First-principles data

r²SCAN+rVV10 run on GaN:Sc (41.7 cat%), layered hexagonal structure with the layers fixed flat, in-plane lattice fixed to that of wurtzite (0001) at -3% biaxial strain, one Ga₂₈Sc₂₀N₄₈ special quasirandom structure finished: CN_eff(Ga) = 3.1, average bond length of Ga = 1.826 Å, CN_eff(Sc) = 3.8, average bond length of Sc = 2.005 Å, CN_eff(N) = 3.1, average bond length of N = 1.881 Å
RPBE ΔSCF on r²SCAN+rVV10 geometries run on gaseous 1,3-butadiene, C atom (bonded to H and 2 C; one of 2 alike), molecule in vacuo finished: C 1s binding energy (referenced to the vacuum level, calibrated to one measured line) = 290.72 eV, C 1s CLS relative to C coordinated to 4 H in an isolated CH₄ molecule = -0.12 eV
B2GP-PLYP-D3(BJ)//ωB97X-D3(BJ) run on ZnI + F channel of gas-phase ZnFI dissociation (remark: not checked against measurements) finished: bond dissociation energy (BDE) at 0 K = 5.05 eV
RPBE on r²SCAN geometries run on Mo-for-Ti substitution in amorphous TiN, averaged over the different sites (remark: not checked against measurements; a learned potential made the glass; sites were chosen for an easy hop of the host's atom) finished: defect-pair binding energy with a neighbouring V_Ti (positive: attractive, negative: repulsive) = -0.03 eV
ωB97X-D3(BJ) run on complex of ReHCl₄ with AlH₂Cl formed when ReCl₅ and AlH₃ exchange ligands in the gas phase, triplet electronic state finished: entropy with respect to the infinitely separated reactants (298 K, 1 bar) = -133.7 J/(mol K), Re···Al separation in the additional bonding contact between the reactants = 2.87 Å, Mayer bond order of the extra rhenium–aluminum bond connecting the two reactant fragments = 0.27, Re···H separation in the additional bonding contact between the reactants = 1.71 Å, Mayer bond order of the extra rhenium–hydrogen bond connecting the two reactant fragments = 0.62, Cl···Al separation in the additional bonding contact between the reactants = 2.21 Å
r²SCAN+rVV10 run on hydroxyl-covered monoclinic HfO₂(1̄11) with OH densities of 2.3 nm⁻² (terminal) and 2.3 nm⁻² (bridging), surface O atom (bonded to 2 H and Hf; donating an H bond to O; 0.1 Å above the adsorbate-free surface's top heavy atom) beside reacted hexafluoroacetylacetone (enol) (split into C5HF6O2 (on Hf) and H (on O)), coverage = 0.76/nm2 (remark: other products may be lower) finished: smallest bonded O–H distance = 0.97 Å, longest O–H bond length = 1.00 Å, d(O–Hf) = 2.26 Å, hydrogen-bond distance from the donated H to the O acceptor = 1.66 Å
HSE06-D3(BJ)//r²SCAN+rVV10 run on dried a-SiO₂ substrate with strained Si exposed at the surface and free OH at 1.4 groups/nm², MoO2Cl2 adsorbed on a full inhibitor layer of (dimethylamino)trimethylsilane (bound by SiMe3(NMe2) → SiC3H9* + C2H6N*; 0.7 per nm²), surface cell area 1.45 nm² (remark: not checked against measurements; one patch of a glass that a learned potential made; the slab has a lower form) finished: adsorption energy for molecular (undissociated) adsorption, negative if favorable = -1.02 eV
CCSD(T)//ωB97X-D3(BJ) run on dissociative electron attachment to gas-phase BH(NH₂) yielding H⁻ and B(NH₂) (remark: not checked against measurements) finished: thermochemical reaction threshold ΔE(0 K) = 2.16 eV
DFT-r2SCAN run on rhombohedral Al₂O₃ in R3̄c, corundum structure, uniaxial tension along [0001], all other stress components relaxed finished: transverse strain along [21̄1̄0] at 1% tensile strain = -0.2 %, transverse strain along [21̄1̄0] at 2.5% tensile strain = -0.4 %, transverse strain along [21̄1̄0] at 5% tensile strain = -0.8 %, transverse strain along [21̄1̄0] at 7.5% tensile strain = -1.1 %, transverse strain along [21̄1̄0] at 10% tensile strain = -1.3 %, transverse strain along [21̄1̄0] at 12.5% tensile strain = -1.6 %
ωB97M-V//PBE0-D3(BJ) run on the gas-phase reaction Mo(OMe)5 → Mo(OMe)4 + OMe (remark: not checked against measurements; a ground state's spin is unsure) finished: BDE_298 = 288.3 kJ mol⁻¹, Δ_rG (298 K, 1 bar) = 240 kJ mol⁻¹, Δ_rG (500 K, 1 bar) = 208 kJ mol⁻¹, Δ_rG (700 K, 1 bar) = 178 kJ mol⁻¹
DFT (LDA) run on rutile polymorph of TiO₂, film orientation: (101), biaxial strain: +3%, SG: P1 (remark: not checked against measurements) finished: calculated energy gap = 1.92 eV
CCSD(T)//ωB97X-D3(BJ) run on gas-phase ion-pair dissociation e⁻ + NiHCl → NiH⁺ + Cl⁻ + e⁻ (remark: not checked against measurements) finished: thermochemical reaction threshold ΔE(0 K) = 8.44 eV
rev-vdW-DF2 run on CH₃CH₂C(O)CHCHCHCH* → CH₃CHC(O)CHCHCHCH* + H* on Ni(111) finished: d_TS(C-H), breaking bond = 1.50 Å, ν‡ (magnitude of the imaginary frequency, fixed slab) = 770 cm⁻¹, net Bader charge of the adsorbate at the transition state = -0.99 e, E_ZPE(TS) − E_ZPE(IS) = -0.15 eV
DFT-r2SCAN run on amorphous In-Ga-Zn oxide (In:Ga:Zn = 1:1:2), H atom (neighbours Zn at 1.69 Å (which has 3 O), Zn at 1.75 Å (4 O); nearest O at 2.57 and 2.82 Å) at an O vacancy holding one H (charge 0; as H on metal; the missing O was bonded to 1 In and 2 Zn; nearest metals In at 1.6 Å, Zn at 2.2 Å, Zn at 2.4 Å, Zn at 3.1 Å and Ga at 3.4 Å) (remark: not checked against measurements; a learned potential made the glass; it may ionize in a larger cell; this form is never the stable one in HSE06) finished: ¹H isotropic hyperfine coupling constant = 14.3 MHz, smallest-magnitude principal value of the ¹H hyperfine tensor = 13.5 MHz, second-strongest principal hyperfine coupling to the hydrogen-1 nucleus = 14.0 MHz, largest-magnitude principal value of the ¹H hyperfine tensor = 15.4 MHz
DFT-HSE06 run on interstitial H near the interface of Al2O3 on Al0.25Ga0.75N(0001), 1.4 Å into the amorphous Al2O3 from interface 1, the Ga face, (0001), of Al0.25Ga0.75N against Al2O3, bonded to 1 H at charge +1, bonded to 1 Al + 1 Ga at charge -1 (remark: one site in one model; a metastable level; the defect moves or rebonds away from this site; its depth differs with its charge; this method missed its lab check; includes rebonding) finished: vertical charge transition level above the Al₀.₂₅Ga₀.₇₅N VBM (charge 0 → -1) = 4.31 eV, relaxation energy after the vertical transition from charge 0 to -1 = 1.66 eV, vertical charge transition level above the Al₀.₂₅Ga₀.₇₅N VBM (charge -1 → 0) = 0.26 eV, relaxation energy after the vertical transition from charge -1 to 0 = 2.39 eV, mass-weighted atomic displacement on charge capture or emission, ΔQ (0/-1) = 5.7 amu^½ Å
LAK on r²SCAN geometries run on amorphous InGaZnO4 of low density (5.24 g/cm³), O atom (bonded to 2 Ga and 1 Zn; 2.93 Å from the defect) at interstitial H (charge -1; as H on metal; nearest metals Ga at 1.6 Å, Zn at 3.1 Å, Zn at 3.2 Å, Ga at 3.2 Å and Zn at 3.3 Å) (remark: such values missed their lab check; a learned potential made the glass; usually not the lowest form at this charge) finished: ¹⁷O NMR quadrupolar coupling parameter C_Q = 3.73 MHz
ωB97M-V//ωB97X-D3(BJ) run on gaseous HfHCl3, name: trichlorohydridohafnium finished: contribution of hafnium 5d atomic orbitals to the molecular orbital holding the excess electron in the relaxed anion = 69 %, contribution of hafnium 6s atomic orbitals to the molecular orbital holding the excess electron in the relaxed anion = 15 %, contribution of chlorine 3p atomic orbitals to the molecular orbital holding the excess electron in the relaxed anion = 7 %, proportion of the added electron's orbital lying outside the occupied shells of the free atoms at the optimized anion geometry = 9 %, r_rms of the extra electron's orbital in the relaxed anion = 1.7 Å
DFT-r2SCAN run on Au in Fm-3m, W migration by the vacancy mechanism, path: the lowest for long-range travel, on Au's site, paired with a vacancy of Au (remark: the same calculation in PBEsol missed its lab check) finished: migration volume ΔV_m = ∂E_m/∂P = 4.5 Å³, rate of change of the diffusion barrier with equibiaxial tensile strain in the (111) plane, lowest value over orientations = -31 meV/%, highest slope of migration energy vs. tensile biaxial strain in the (111) plane among hop orientations = -16 meV/%, lower limit over orientations of the slope of hopping barrier versus tensile strain, uniaxial loading along [100] = -70 meV/%, highest change in migration barrier per unit tensile strain over all orientations, uniaxial stress along [100] = 31 meV/%
r²SCAN with HSE06 band edges run on diamond (C), yttrium at a substitutional site (Y_{C}), at the chemical-potential limit giving the lowest formation energy, Δμ(Y) = -1.45 eV, Δμ(C) = 0.12 eV (elemental references) (remark: not converged with the cell's size; an unsure finite-size correction; not checked against measurements) finished: formation energy at the VBM for charge state +2 = 16.66 eV
r²SCAN on r²SCAN+rVV10 geometries run on the 180° domain wall on (100) in tetragonal Pb0.500Sr0.500TiO3, one random arrangement of 180 sites (remark: not checked against measurements) finished: domain wall energy per unit area = 45 mJ/m²
CCSD(T)//PBE0-D3(BJ) run on the gas-phase reaction SiF3I → SiF2I + F finished: BDE_298 = 658.8 kJ mol⁻¹
DFT-r2SCAN run on RuAl in Pm-3m, free-standing 0.96 nm diameter [111] nanowire, 28 atoms per repeat, as Al14Ru14 (remark: magnetic here, unlike the bulk, perhaps spuriously) finished: average relaxation-induced bond strain with respect to the ideal as-cut geometry = -1.5 %, maximum wire width measured from nucleus to nucleus = 8.5 Å
rev-vdW-DF2 run on the reaction Ru(EtCp)(dmpd)* + O* → Ru(cyclo[C(CH2CH2)CHCHCHCH])(dmpd)* + OH* on Ru(10-11), dmpd: 2,4-dimethylpentadienyl (remark: this method missed its lab check) finished: barrier height from the separately adsorbed reactants = 1.50 eV
TASK on r²SCAN geometries run on hexagonal GaN in P6₃mc, IDB*-type inversion domain boundary on the (101̄0) plane, periodic images 30 Å apart (remark: not checked against measurements; a shift away from the gap comes only from the repetition) finished: calculated bandgap narrowing = 0.007 eV, valence-band offset relative to the perfect crystal (positive when the edge is higher) = 0.023 eV, conduction band offset relative to the perfect crystal (positive upward) = 0.017 eV
r²SCAN ΔSCF on r²SCAN+rVV10 geometries run on clean C54 TiSi₂(001) surface, C atom (bonded to 2 H, O and C) of intact adsorbed EtOH, coverage = 0.64/nm2 (remark: its lab check passed, but had no case like this; the thin slab distorts; the surface is metastable, as it has a lower form) finished: binding energy E_b of the carbon 1s level with respect to the Fermi energy after calibration to one experimental line = 287.52 eV
r²SCAN+rVV10 run on AlN (wurtzite), Ca content 8.33% and Zr content 8.33% of cation sites, no applied stress, one SQS realization with cell contents Al₄₀Ca₄Zr₄N₄₈ finished: mean basal-plane Born effective charge of N (⊥ c) = -2.65 e, average cc component of the Born effective charge tensor of N = -2.81 e
scalar-relativistic r²SCAN run on two-atom system of uncharged Si and Cr in free space, lowest-lying state found, rV(r)/(Z_1Z_2) in atomic units (remark: not checked against measurements) finished: screening function φ(0.15 Å) = 0.355, screening function φ(0.2 Å) = 0.271, screening function φ(0.25 Å) = 0.216, screening function φ(0.3 Å) = 0.174, screening function φ(0.35 Å) = 0.138, screening function φ(0.4 Å) = 0.110
DFT-r2SCAN run on monoclinic ordered Hf₀.₅Zr₀.₅O₂ in Pc, titanium substitutional on hafnium (Ti_{Hf}), polar o-phase, (001) planes stacked Hf/Zr/Hf/Zr, q = 0 finished: average Bader charge of 2 Zr atoms 3.4 Å from the defect center = 2.67 e, average Bader charge of 2 Zr atoms 3.5 Å from the defect center = 2.67 e, net atomic charge from Bader analysis for one O atom 3.5 Å from the center of the defect = -1.31 e, net atomic charge from Bader analysis for one Hf atom 3.5 Å from the center of the defect = 2.65 e, net atomic charge from Bader analysis for one Hf atom 3.6 Å from the center of the defect = 2.65 e, net atomic charge from Bader analysis for one Zr atom 3.7 Å from the center of the defect = 2.67 e
RPBE on r²SCAN geometries run on an extra Al atom in amorphous Ru46W28N26, relaxed from the largest voids, mean over sites (remark: the same calculation in r2SCAN missed its lab check; a learned potential made the glass; other atoms move most in some hops; the glass settled further at some sites; single hops understate the barrier to diffusion) finished: lowest single-hop migration barrier = 1.34 eV, formation energy of the saddle-point configuration of the lowest-barrier hop, with μ_Al = E(bulk Al) = 0.89 eV
ωB97M(2)//PBE0-D3(BJ) run on gas-phase reaction Mg(EtCp)2 + HF → Mg(EtCp)F + EtCpH (remark: not checked against measurements) finished: enthalpy change of the reaction at 298 K = -26.2 kJ mol⁻¹
rev-vdW-DF2 run on Si(100)-(2×1), with one NH2 and one H on each dimer, and every NH2 on the same side of the row, band of the Si-N stretch of NH2 bonded to Si (mixed with the motion of the slab's own bonds; one mode per cell) at the reacting site after the step N-H* + MoO2Cl2 → N-MoO2Cl* + HCl, 1.2 nm² cell (remark: the product may have lower forms) finished: ν̃_harm = 755 cm⁻¹
G0W0 from r²SCAN + r²SCAN relaxation energies run on diamond-cubic Ge, nickel at a substitutional site (Ni_{Ge}) (remark: an unsure finite-size correction; spin-orbit coupling matters here, and is left out; less sure for a partly filled d or f shell; a charge may not be stable; not converged with the cell's size; not checked against measurements) finished: transition level ε(-1/-2) measured from the VBM = 0.75 eV [experiment: Ge (Fd-3m): defect level above the valence band 0.22 eV (for Ni, double acceptor, first ionization level)]